DFT results

rhombohedral Ga$_2$O$_3$ in R3m, #160 (fixed Al$_2$O$_3$ cell) was studied in PET-OMat-S+D3(BJ) (machine-learned potential), where its lowest optical phonon at the zone centre (negative if imaginary) equals 126.9 cm⁻¹.